{"formula": "an N vacancy with added O near the interface of SiO2 on the polar faces of GaN", "case": "1.3 Å into the GaN from interface 1, the Ga face, (0001), of GaN against SiO2", "xc": "HISS", "remark": "one site in one model; the defect moves or rebonds away from this site; includes a wider rearrangement of the stack; its rebonding leaves an atom further out short of a bond; not checked against measurements", "passivation reaction energy E_r (products minus reactants) using O2 molecules as the reference, with the Fermi level halfway between the GaN band edges [eV]": -4.11, "passivation reaction energy (negative if exothermic) from H2O, releasing H2 (Fermi level at mid-gap of GaN) [eV]": -1.35}
{"formula": "a Si dangling bond (backed by three O) with added O near the interface of SiO2 on Si(001)", "case": "3.1 Å into the amorphous SiO2 from interface 1", "xc": "HISS", "remark": "one site in one model; the site was built around H, so may be tight; a lower structure may be missing; the defect moves or rebonds away from this site; not checked against measurements", "defect passivation energy with chemical potentials set by O2 molecules (Fermi energy at Si midgap, negative if exothermic) [eV]": -3.93, "passivation reaction energy (negative if exothermic) from H2O, releasing H2 (Fermi level at mid-gap of Si) [eV]": -1.17}